Simulation summary

* Cr(O2)F4 (P-1): r2SCAN+rVV10 bulk over shear modulus 2.11, longitudinal sound speed 3.35 km/s, transverse sound speed 1.81 km/s, mean sound speed 2.02 km/s, Debye temperature 255 K, minimum lattice thermal conductivity 0.70 W/(m K)
* La3BiSe6 (Cmc21): r2SCAN+rVV10 nearest neighbours (Bi–Se) 2.72 Å, nearest neighbours (La–Se) 2.95 Å
* Ca12Pd6Bi (Im-3): DFT (r2SCAN) mean Bader charge (Ca) 1.24 e, mean Bader charge (Pd) -1.98 e, mean Bader charge (Bi) -2.38 e
* PbCoF4 (I41/a): r2SCAN+U distance to the next valence band of its spin 0.15 eV